Simulation summary

## vacuum-separated HfO₂ (100) slab containing 6 cation planes and constructed from the cubic structure (space group Fm-3m), with 2 H2O taken up on each face per 25 Å² cell
r2SCAN+rVV10 results
remark: not checked against measurements; the film left that phase as it relaxed, and what it became depends on the search; sensitive to the arrangement of H
⟨M–O⟩ bond length of 3-coordinated O at the higher-vacuum-level termination: 2.07 Å
average Bader charge of 3-fold cation-coordinated oxygen at the higher-vacuum-level surface: -1.31 e
average bond distance d_avg on the higher-vacuum-level face for OH coordinated by 1 cation: 2.11 Å
mean q_Bader of OH bound to 1 cation (face with higher E_vac): -0.69 e
average cation–OH bond length for OH coordinated to 2 cations on the higher-vacuum-level face: 2.14 Å
atoms-in-molecules (AIM) charge averaged over OH species bonded to 2 cations on the face with the higher-lying vacuum level: -0.67 e